trigonal ZnMnTeO6 (#163) | DFT-r2SCAN | highest magnetic moment on any atom: 2.47 μ_B | saturation magnetic polarisation Js: 0.00 T | ferromagnetic stabilization energy relative to the lowest competing magnetic order: -6 meV per magnetic atom
W2Fe3Si (P63/mmc) | DFT-r2SCAN | lowest antisite pair formation energy: 0.69 eV